{"formula": "potassium yttrium molybdenum oxide (KYMo₂O₆)", "sg": "P6̄m2", "case": "lattice parameters set to KYMn₂O₆ values", "xc": "PBE", "near-Fermi-level density of states (DOS, window half-width ≈ 0.2 eV) [states/eV per atom]": 0.430, "degree of spin polarisation around E_F [%]": 76.91, "largest local magnetic moment (spin contribution) [μB]": 0.723}
{"formula": "tantalum vanadium carbide (TaVC₂)", "sg": "P6̄m2", "xc": "PBE", "near-Fermi-level density of states (DOS, window half-width ≈ 0.2 eV) [states/eV per atom]": 0.468}
{"formula": "Ag-Au-Sn compound Ag₂AuSn", "sg": "Fm3̄m", "xc": "PW91", "near-Fermi-level density of states (DOS, window half-width ≈ 0.2 eV) [states/eV per atom]": 0.300, "mean Fermi velocity ⟨v_F⟩ [10⁵ m/s]": 10.72}
{"formula": "Co-Fe-Ni compound CoFeNi₂", "sg": "P4mm", "case": "[001] axis strained uniaxially by +2%", "xc": "r2SCAN", "near-Fermi-level density of states (DOS, window half-width ≈ 0.2 eV) [states/eV per atom]": 0.702, "mean Fermi velocity ⟨v_F⟩ [10⁵ m/s]": 3.782, "degree of spin polarisation around E_F [%]": -63.89, "largest local magnetic moment (spin contribution) [μB]": 2.912}